First-principles data

[GFN1-xTB (tight binding)] ordered Zr₀.₂₅Ti₀.₇₅S₂ (P1): longitudinal speed of sound in a polycrystal = 4.923 km/s, transverse speed of sound in a polycrystal = 2.786 km/s, elastic Debye temperature = 352.1 K
[hybrid DFT (HSE06)] Ga₃AlNP₃ (Pmm2): longitudinal speed of sound in a polycrystal = 6.812 km/s, transverse speed of sound in a polycrystal = 3.906 km/s, elastic Debye temperature = 494.4 K
[DFT (PBEsol)] V6PtSi (Pm-3): longitudinal speed of sound in a polycrystal = 6.633 km/s, transverse speed of sound in a polycrystal = 3.599 km/s, elastic Debye temperature = 507.9 K
[PET-OMAD-S (machine-learned potential)] KSrMg₄ (F4̄3m): longitudinal speed of sound in a polycrystal = 4.575 km/s, transverse speed of sound in a polycrystal = 2.768 km/s, elastic Debye temperature = 288.4 K
[DFT (PBEsol)] NbNiRhAl₃ (I4/mmm): longitudinal speed of sound in a polycrystal = 6.202 km/s, transverse speed of sound in a polycrystal = 3.061 km/s, elastic Debye temperature = 426.5 K
[DFT (PBEsol)] Na₂LiRhH₆ (Fm3̄m): longitudinal speed of sound in a polycrystal = 5.497 km/s, transverse speed of sound in a polycrystal = 3.416 km/s, elastic Debye temperature = 533.5 K
[DFT (PBEsol)] NbOsP (F4̄3m): longitudinal speed of sound in a polycrystal = 5.627 km/s, transverse speed of sound in a polycrystal = 2.684 km/s, elastic Debye temperature = 352.1 K
[PET-MAD-S 1.6 (machine-learned potential)] LiScAuAl (F4̄3m): longitudinal speed of sound in a polycrystal = 4.723 km/s, transverse speed of sound in a polycrystal = 2.633 km/s, elastic Debye temperature = 341.8 K